crystal	case	method	remark	shortest Si–Si bond length [angstrom]	upper end of the Si–Si bond-length range [angstrom]	silicon–gallium bond distance to the adsorbate [angstrom]
clean (100) surface of silicon with p(2×2) ordering of buckled dimers	surface Si atom (bonded to 3 Si, and to Ga of the adsorbate; 0.2 Å below the adsorbate-free surface's top heavy atom) beside reacted GaMe3 (split into C2H6Ga (on Si) and CH3 (on Si)), adsorbed at an areal density of 0.85/nm²	r²SCAN+rVV10	other products may be lower	2.36	2.41	2.38